[r²SCAN0] BeCO3 (beryllium carbonate) [Pma2]: calculated Eg (direct) = 9.36 eV, theoretical density = 2.28 g/cm^3, energy relative to competing phases = 7 meV/atom
[GGA-PBE] NaN3 (sodium azide) [R-3m]: calculated Eg (direct) = 4.45 eV
[r²SCAN+U+rVV10] AlCrF6 [Fm-3m]: calculated Eg (direct) = 3.68 eV
[HSE06] ordered Mg0.5Hg0.5SnF3 [C2/c]: calculated Eg (direct) = 3.57 eV